Calculated properties

According to DFT-LDA, AlAgSeS (I2_12_12_1) has an excess enthalpy over a mechanical mixture of I-42d AgAlSe2 and I-42d AgAlS2 of 5.157 meV/atom.